Simulation summary

formula	space group	case	theory	remark	result
rhombohedral Cl6GeNa2Sr	No. 146	-	PBEsol	-	elastic constant C33 32.87 GPa; elastic constant C44 12.20 GPa; Poisson's ratio (Hill average) 0.341; longitudinal speed of sound in a polycrystal 3.789 km/s; transverse speed of sound in a polycrystal 1.861 km/s; elastic Debye temperature 208.7 K
orthorhombic AlAs2B3P2	No. 35	-	HSE06	-	energy of formation -0.1 eV/atom
orthorhombic ordered Ta0.5Nb1.5Ni	No. 42	-	LDA	doubtful: it includes the strain energy of another functional's geometry	energy of mixing from Ta2Ni and Nb2Ni in the I4/mcm structure 0.555 meV/atom
tetragonal dimanganese phosphide	No. 140	[001]–[110] shear strain: +1.2%	MS-PBEl	-	density of states within about 0.2 eV of the Fermi level 1.000 states/eV per atom; energy relative to the unstrained cell 0.734 meV/atom; shear stress 1.774 GPa